DFT results

compound & system & theory & remark & result \\
\hline
Pd in place of one Al atom in the top plane of the Al/Sc-terminated Al3Sc(111) surface & - & RPBE on rescaled rev-vdW-DF2 geometries & the same calculation in rev-vdW-DF2 missed its lab check on pure metals & reaction energy ΔE for host + Pd(s) → Pd-substituted host + Al(s) -0.66 eV; E_seg (vs. equivalent site 4.9 Å deep, negative when this site is preferred) 0.25 eV \\
*CH2CHCHCH2 → *CH2CHCCH2 + *H over Rh(111) & - & rev-vdW-DF2 & this method missed its lab check & reaction barrier measured from the adsorbed reactant 0.43 eV; transition-state energy relative to the gas-phase reactant -1.89 eV \\
the gas-phase ion-pair formation e⁻ + Mg(SH)2 → Mg(SH)⁺ + SH⁻ + e⁻ & - & PBE0-D3(BJ)//ωB97X-D3(BJ) & not checked against measurements & thermodynamic threshold energy at 0 K 8.62 eV \\
Cl at the asymmetric 60° grain boundary (-9 3 4)/(-5 -1 20) in C11b MoSi2 & lowest arrangement found, 3.32 solute atoms per nm² & r²SCAN + Landauer transport & this method missed its lab check on pure metals' clean boundaries; the solute changed the boundary's structure; a lower structure may exist; sensitive to the cell, as the crystal has few channels & RA_doped − RA_clean 10.0 fΩ m²; RA product 31.1 fΩ m²; mean reflection coefficient for electrons arriving from the (-9 3 4) grain 78.1 %; mean reflection coefficient for electrons arriving from the (-5 -1 20) grain 81.4 %; specific Landauer conductance (per unit area) 0.02569 ×10¹⁵ S/m² \\
Σ13 (510)[001] symmetric tilt grain boundary in fluorite CoSi2 & - & PBEsol + Landauer transport & the same calculation in r2SCAN missed its lab check on pure metals' clean boundaries; its magnetic state is unsure & RA product 1.47 fΩ m²; mean probability of electron backscattering at the interface 54.2 %; specific Landauer conductance (per unit area) 0.3692 ×10¹⁵ S/m² \\
non-crystalline HfO2 with 6.7 surface OH groups per square nanometer & tricarbonyl(trimethylenemethane)ruthenium adsorbed on a full inhibitor layer of (dimethylamino)trimethylsilane (bound by SiMe3(NMe2) + H* → SiC3H9* + C2H7N; 2.5 per nm²), less one molecule per cell,, 1.19 nm² cell, gas at 10 Pa & transition-state theory on rev-vdW-DF2//r²SCAN+rVV10 & not checked against measurements; one patch of a glass that a learned potential made; with estimated vibrations & common logarithm of the fraction of sites occupied by the intact molecule at equilibrium at 250 °C, disregarding reactions -8.1 \\
bilayer of MoSSe (Se-Mo-S from the bottom) on MoSe2 sliding from AbA BaB to AbA CbC stacking & sites lettered from the bottom, anions in capitals, strained to a common lattice & rev-vdW-DF2 & not checked against measurements; sensitive to the choice of valence shells & Eb per unit area between layers stacked AbA BaB 23.00 meV/Å²; activation energy for sliding away from AbA BaB stacking 29.64 meV per unit cell; area-normalised barrier to interlayer sliding from AbA BaB stacking 3.222 meV/Å²; activation barrier Ea along the sliding path from AbA CbC stacking 3.19 meV per unit cell; maximum interlayer shear traction on sliding away from AbA BaB stacking 659 MPa \\
reactant-side complex (gas-phase ligand exchange, AlF3 + Si2H6 → AlHF2 + SiH3SiH2F) & singlet & ωB97X-D3(BJ) & - & S − ΣS(free reactants) at 298 K, 1 bar -133.0 J/(mol K); r_Al–Si (extra reactant–reactant bond) 2.93 Å; Mayer bond order of the additional Al–Si bond between the two reactants 0.17; total Hirshfeld charge of the reactant 1 fragment -0.21 e \\